At the PBE0-D3(BJ)//ωB97X-D3(BJ) level, the gas-phase electron-impact dissociative ionization AsOBr3 + e⁻ → O⁺ + AsBr3 + 2e⁻ (remark: not checked against measurements) shows a thermodynamic energy threshold E_thr at 0 K of 16.75 eV.
At the r2SCAN-D4//ωB97X-D3(BJ) level, the gas-phase DI channel e⁻ + SiBr3I → 2e⁻ + SiBr2I⁺ + Br (remark: not checked against measurements) shows a thermodynamic energy threshold E_thr at 0 K of 11.14 eV.
According to B2GP-PLYP-D3(BJ)//ωB97X-D3(BJ), the gas-phase ion-pair formation e⁻ + Ni(C2Me2)(CO)3 → Ni(CO)3⁻ + MeC≡CMe⁺ + e⁻ (C2Me2: 2-butyne) (remark: not checked against measurements; the double hybrid and the other functionals disagree; spin-contaminated) has a thermodynamic energy threshold E_thr at 0 K of 9.51 eV.
At the B2GP-PLYP-D3(BJ)//ωB97X-D3(BJ) level, the gas-phase EI fragmentation pathway GeH3(SH) + e⁻ → [GeH3]⁺ + SH + 2e⁻ (remark: not checked against measurements) shows a thermodynamic energy threshold E_thr at 0 K of 11.18 eV.
According to ωB97M-V//ωB97X-D3(BJ), the gas-phase EI fragmentation pathway W(CO)3(PH3) + e⁻ → [W(CO)3]⁺ + PH3 + 2e⁻ (remark: not checked against measurements; far from the other functionals) has a thermodynamic energy threshold E_thr at 0 K of 9.28 eV.
According to PBE0-D3(BJ)//ωB97X-D3(BJ), dissociative electron attachment to gas-phase RuO2H2 yielding O⁻ and Ru(O)H2 (remark: not checked against measurements) has a thermodynamic energy threshold E_thr at 0 K of 3.76 eV.
At the ωB97M-V//ωB97X-D3(BJ) level, the gas-phase dissociative ionization e⁻ + CF2ClCF2Cl → CF2Cl⁺ + CF2Cl + 2 e⁻ (parent molecule: 1,2-dichlorotetrafluoroethane) shows a thermodynamic energy threshold E_thr at 0 K of 12.22 eV.
According to B2GP-PLYP-D3(BJ)//ωB97X-D3(BJ), the gas-phase EI fragmentation pathway MoF2(OH) + e⁻ → [MoF2]⁺ + OH + 2e⁻ (remark: not checked against measurements) has a thermodynamic energy threshold E_thr at 0 K of 13.21 eV.
According to CCSD(T)//ωB97X-D3(BJ), the gas-phase ion-pair formation e⁻ + Si2 → Si⁺ + Si⁻ + e⁻ (parent molecule: disilicon) (remark: not checked against measurements) has a thermodynamic energy threshold E_thr at 0 K of 9.92 eV.
At the B2GP-PLYP-D3(BJ)//ωB97X-D3(BJ) level, the gas-phase dissociative electron attachment e⁻ + TaCl2(NH2) → TaCl(NH2)⁻ + Cl (remark: not checked against measurements; a ground state's spin is unsure) shows a thermodynamic energy threshold E_thr at 0 K of 4.06 eV.
At the PBE0-D3(BJ)//ωB97X-D3(BJ) level, the gas-phase dissociative electron attachment e⁻ + InMe2Et → InMeEt + CH3⁻ (remark: not checked against measurements) shows a thermodynamic energy threshold E_thr at 0 K of 2.65 eV.
According to PBE0-D3(BJ)//ωB97X-D3(BJ), the gas-phase DEA pathway of NSi2H6 with SiH3N⁻ as the ionic fragment and SiH3 as the neutral fragment (parent molecule: disilylaminyl radical) (remark: not checked against measurements) has a thermodynamic energy threshold E_thr at 0 K of 2.39 eV.
At the r2SCAN-D4//ωB97X-D3(BJ) level, the gas-phase ion-pair formation e⁻ + SiMe(OH)2 → Si(OH)2⁺ + CH3⁻ + e⁻ (remark: not checked against measurements) shows a thermodynamic energy threshold E_thr at 0 K of 10.75 eV.
At the ωB97M-V//ωB97X-D3(BJ) level, the gas-phase dissociative electron attachment e⁻ + GaMe2(OiPr) → GaMe2 + OiPr⁻ (remark: not checked against measurements) shows a thermodynamic energy threshold E_thr at 0 K of 2.39 eV.
According to ωB97M-V//ωB97X-D3(BJ), the gas-phase dissociative electron attachment e⁻ + H2O → OH⁻ + H (remark: not checked against measurements) has a thermodynamic energy threshold E_thr at 0 K of 3.29 eV.
According to ωB97M-V//ωB97X-D3(BJ), the gas-phase dissociative electron attachment e⁻ + TiCl(OMe)2 → Ti(OMe)2 + Cl⁻ (remark: not checked against measurements) has a thermodynamic energy threshold E_thr at 0 K of 1.31 eV.